According to MACE-MPA-0 (machine-learned potential), PtIrSi$_{2}$ (Pmn2$_{1}$, orthorhombic) has an atomic volume of 14.9 Å³ per atom.

At the PBEsol level, In3GaP4 (Pmmm) (at 3 GPa) shows an atomic volume of 19.0 Å³ per atom.

At the PBE level, erbium niobate (I$\bar{4}$m2, tetragonal) shows a ΔE$_{f}$ of -3.00 eV/atom.

At the PBEsol level, Li6NSb (P-6m2) shows a unit-cell parameter a of 4.240 Å, a c-axis length of 7.330 Å, a density ρ of 2.581 g/cm3 and a mean nearest-neighbour (NN) spacing of 2.242 Å.